With r²SCAN+D3(BJ), we obtain for Hg3 S2 Te1 in C2 (P1 configuration, 13% heteroatomic pairs) (remark: doubtful: it includes the strain energy of another functional's geometry) an E − E(C2 order, 27% unlike pairs) of -4.714 meV atom⁻¹.